First-principles data

reactant complex (RC) for the ligand-exchange reaction Sc(CH3)Br2 + Al(CH3)3 → Sc(CH3)2Br + Al(CH3)2Br in the gas phase, singlet state by ωB97X-D3(BJ) -> Al-Br distance (bond that the reaction forms) 4.54 Å, Al-Br Mayer bond order (bond that the reaction forms) 0.00